First-principles data

AuRbSeS2(100) (C2/c), 12.1 Å film by DFT-LDA (remark: doubtful: it includes the strain energy of another functional's geometry) => E_surf 0.33 J/m^2
In2Rh3Mg(10-10) (P-3m1), 11.6 Å film by MACE-MPA-0 (machine-learned potential) => E_surf 1.64 J/m^2
PdLaAs(11-20) (P63/mmc), 6.5 Å film by PET-OMAD-S (machine-learned potential) => E_surf 1.16 J/m^2
L21 GaRu2Mn(110), 6.3 Å film by r²SCAN (remark: not the ground state) => E_surf 2.32 J/m^2
InRuLa3(10-10) (P63/mmc), 6.5 Å film by BLYP (remark: doubtful: it includes the strain energy of another functional's geometry) => E_surf 0.51 J/m^2
MnCr5Ta6(001) (Immm), 13.0 Å film by HISS (remark: doubtful: it includes the strain energy of another functional's geometry) => E_surf 3.30 J/m^2
InPdPtY(110) (F-43m), 7.1 Å film by HSE (remark: doubtful: it includes the strain energy of another functional's geometry) => E_surf 1.08 J/m^2
chromous bromide (CrBr2) (P42/mnm), (001) face, 9.4 Å film by HISS (remark: doubtful: it includes the strain energy of another functional's geometry) => E_surf 0.58 J/m^2
Au3Sr(10-10) (R-3m), 12.1 Å film by r2SCAN+SOC (remark: doubtful: it includes the strain energy of another functional's geometry) => E_surf 0.84 J/m^2
InCdAgSe3(010) (Cm), 8.5 Å film by r²SCAN => E_surf 0.32 J/m^2
SnAuMg2(110) (P4/mmm), 13.8 Å film by HSE03+SOC (remark: doubtful: it includes the strain energy of another functional's geometry) => E_surf 0.64 J/m^2
Fe3Mn(0001) (P63/mmc), 5.8 Å film by SevenNet-0 (machine-learned potential) => E_surf 1.54 J/m^2
Ca2LuSbO6 (R-3), (11-20) surface, 8.6 Å film by r2SCAN+D4 (remark: doubtful: it includes the strain energy of another functional's geometry) => E_surf 1.49 J/m^2
neptunium (Np) (Pnma), (001) face, 8.3 Å film by r²SCAN => E_surf 2.47 J/m^2
BaLi2SiTe4(100) (I-42m), 11.2 Å film by HSEsol (remark: doubtful: it includes the strain energy of another functional's geometry) => E_surf 0.35 J/m^2
polonium (Po) (R-3m), (10-11) face, 13.1 Å film by HSE (remark: doubtful: it includes the strain energy of another functional's geometry) => E_surf 0.21 J/m^2